## intermetallic TaNi4Al3 (space group R-3m)
r2SCAN, harmonic results
r2SCAN-calculated lowest optical vibrational frequency at Γ (minus sign for imaginary modes): 111 cm^-1
ω_max(Γ) (r2SCAN, no LO-TO splitting): 328 cm^-1
r2SCAN frequency of the softest cell-doubling mode (imaginary shown as negative): 32 cm^-1
largest imaginary phonon frequency (r2SCAN, given as negative, 0 if none): 0 cm^-1
max. phonon freq. (r2SCAN): 350 cm^-1
r2SCAN phonon frequency averaged over all modes: 205 cm^-1

## CdGaAsS (space group R3m)
a fit to the RPA's screening (on r2SCAN's bands) results
screening parameter μ: 1.20 Å⁻¹